Simulation summary

Q: What does SevenNet-0 (machine-learned potential) give for the neutral Va_Sb defect in CdSbS₂Br (C2/m) (30-atom supercell, referenced to the pure elements)?
A: The defect formation enthalpy ΔHf is 2.38 eV.